AlB2-type ScB2 (space group P6/mmm), at 6 GPa by PBEsol → resistivity times mean free path, ρλ (in the basal plane) 8.937 10⁻¹⁶ Ω m², resistivity times mean free path, ρλ (along c) 10.84 10⁻¹⁶ Ω m²
TiAgIn2 (space group P3m1) by r²SCAN → resistivity times mean free path, ρλ (in the basal plane) 16.62 10⁻¹⁶ Ω m², resistivity times mean free path, ρλ (along c) 68.55 10⁻¹⁶ Ω m²